Simulation summary

ZnMnSrP (P4/nmm) | PET-OMat-S (machine-learned potential) | elastic stiffness constant C44: 9.73 GPa | isotropic Poisson ratio (VRH): 0.322 | polycrystalline longitudinal sound velocity: 4.040 km/s | v_t (polycrystal): 2.071 km/s | Θ_D (elastic): 251.5 K
GaSn₂Ti₃Zr₃ (P-62m) | PBEsol | formation energy per atom: -0.54 eV atom⁻¹